DFT results

r2SCAN+rVV10 run on LiInP2Se6 in P-31c, gap: G0W0, wavelength: 475, thickness: 500 finished: calculated Kane energy of the transition across the least direct gap = 0.00 eV
r2SCAN run on BaSrAsI in R3m, gap: G0W0, wavelength: 450, thickness: 500 finished: calculated Kane energy of the transition across the least direct gap = 0.49 eV
r2SCAN+rVV10 run on SrAg2SiS4 in I-42m, gap: HSE06, wavelength: 589, thickness: 500 finished: calculated Kane energy of the transition across the least direct gap = 0.00 eV
r2SCAN run on BaAlH5 in Pna21, gap: G0W0, wavelength: 589, thickness: 500 finished: calculated Kane energy of the transition across the least direct gap = 0.57 eV
r2SCAN run on BaSbO3 in Fm-3m, gap: HSE06, wavelength: 589, thickness: 500 finished: calculated Kane energy of the transition across the least direct gap = 3.51 eV
r2SCAN+rVV10 run on ordered GeSe0.5S0.5 in Pmn21, gap: HSE06, wavelength: 589, thickness: 500 finished: calculated Kane energy of the transition across the least direct gap = 0.12 eV
r2SCAN+rVV10 run on Sc(SO4)Br in C2/c, gap: HSE06, wavelength: 589, thickness: 500 finished: calculated Kane energy of the transition across the least direct gap = 0.19 eV
r2SCAN+U+rVV10 run on TiOI in Pmmn, gap: HSE06, wavelength: 589, thickness: 500 finished: calculated Kane energy of the transition across the least direct gap = 0.00 eV